First-principles data

revPBE predicts that orthorhombic Cu₂Hf₄LiNaSe₁₀ in No. 38 (remark: doubtful: it includes the strain energy of another functional's geometry) has an energy of mixing ΔE_mix (reference states: NaCuHf₂Se₅ and LiCuHf₂Se₅, both in space group Cmcm) of -0.386 meV atom⁻¹.